Simulation summary

| compound | space group | system | theory | calculated largest energy gap near the Fermi level [eV] | calculated electronic gap between occupied and empty levels [eV] |
|---|---|---|---|---|---|
| ScBi2S4Br | C2/m | I substituting for Br, 1 in 6 | SCAN+rVV10 | 2.060 | 2.060 |